Calculations on ordered CsHgBrI₁.₅Cl₀.₅ in Pm, no. 6 (+1.6% uniaxial deformation along [001]) with HSE (remark: doubtful: it relaxed to a cell whose proportions differ from the given one's by over 8%) yield a mean electron mass of 0.50 m_e.